Formula	Space group	Functional	Density of states within about 0.4 eV of the Fermi level [states/eV per atom]
rhombohedral titanium nickel silicide (TiNi3Si8)	#166	HSE	0.298